Computed values

According to PET-OMat-S (machine-learned potential), tetragonal SnTl$_{2}$ZnAs$_{4}$ (space group I-42m) has an elastic stiffness c44 of 29.24 GPa, a VRH Poisson's ratio of 0.296, a longitudinal sound velocity v$_{l}$ (polycrystalline) of 3.316 km s⁻¹, an aggregate shear-wave velocity V$_{S}$ of 1.783 km s⁻¹ and a Debye temperature Θ$_{D}$ from the average sound velocity of 192.6 K.